Simulation summary

We ran TM on BaPdCuGa (space group R3m) (+3% biaxial strain in the (0001) plane, other dimensions held) (remark: doubtful: the cell isn't fully relaxed) and found that its density of states within about 0.2 eV of the Fermi level is 0.628 states/eV per atom, its mean Fermi velocity is 4.900 10⁵ m/s, its energy relative to the unstrained cell is 19.66 meV/atom and its mean in-plane stress, positive in tension is 4.828 GPa.
We ran PBEsol on In3Ni2Sr (space group P6/mmm) and found that its density of states within about 0.2 eV of the Fermi level is 0.680 states/eV per atom, its shear modulus (Hill average) is 34.68 GPa, its Young's modulus (Hill average) is 90.50 GPa, its elastic constant C11 is 108.0 GPa, its elastic constant C12 is 43.44 GPa and its elastic constant C13 is 71.91 GPa.
When Nb4CN3 (space group Amm2) is calculated with PBEsol, the density of states within about 0.2 eV of the Fermi level is 0.389 states/eV per atom, the shear modulus (Hill average) is 200.5 GPa, the Young's modulus (Hill average) is 498.7 GPa, the Poisson's ratio (Hill average) is 0.244, the longitudinal speed of sound in a polycrystal is 8.498 km/s and the transverse speed of sound in a polycrystal is 4.947 km/s.
We ran PBEsol on Ga5N2AsSb2 (space group R3m) and found that its density of states within about 0.2 eV of the Fermi level is 0.169 states/eV per atom, its shear modulus (Hill average) is 19.80 GPa, its Young's modulus (Hill average) is 54.24 GPa, its elastic constant C11 is 82.76 GPa, its elastic constant C12 is 61.20 GPa and its elastic constant C13 is 50.45 GPa.
We ran TM on CoB (space group Pnma) (+1.5% (010) biaxial strain) and found that its density of states within about 0.2 eV of the Fermi level is 0.279 states/eV per atom, its energy relative to the unstrained cell is 5.376 meV/atom and its mean in-plane stress, positive in tension is 7.382 GPa.
When TiMoSiGe3 (space group C2) is calculated with PBEsol, the density of states within about 0.2 eV of the Fermi level is 0.497 states/eV per atom, the shear modulus (Hill average) is 99.50 GPa, the Young's modulus (Hill average) is 246.0 GPa, the Poisson's ratio (Hill average) is 0.236, the longitudinal speed of sound in a polycrystal is 6.279 km/s and the transverse speed of sound in a polycrystal is 3.689 km/s.
We ran LDA on TaTi2ZrN4 (space group R3m) and found that its density of states within about 0.2 eV of the Fermi level is 0.393 states/eV per atom.
We ran HSEsol on W2Re (space group Cmmm) and found that its density of states within about 0.2 eV of the Fermi level is 0.542 states/eV per atom.
When Ti2ZrHfN4 (space group Cmmm) is calculated with WC, the density of states within about 0.2 eV of the Fermi level is 0.427 states/eV per atom.
When MgZr6Sn (space group P-6m2) is calculated with r2SCAN, the density of states within about 0.2 eV of the Fermi level is 0.697 states/eV per atom.
When rutile-type IrO2 (under uniaxial strain of +3% in the [001] direction) is calculated with r2SCAN, the density of states within about 0.2 eV of the Fermi level is 0.479 states/eV per atom, the Drude plasma energy (mean over directions) is 3.856 eV, the Drude plasma energy (in the basal plane) is 4.133 eV, the Drude plasma energy (along c) is 3.232 eV, the resistivity times mean free path, ρλ (mean over directions) is 12.10 10⁻¹⁶ Ω m² and the resistivity times mean free path, ρλ (in the basal plane) is 10.94 10⁻¹⁶ Ω m².
We ran PBEsol on HfAuIn (space group Cmcm) and found that its density of states within about 0.2 eV of the Fermi level is 0.405 states/eV per atom and its energy relative to the F-43m structure is 94.77 meV/atom.